First-principles data

Cd3HgS2Se2 in Pmm2 / r²SCAN / a-axis lattice constant 4.265 Å / b-axis lattice constant 4.267 Å / lattice parameter c 12.01 Å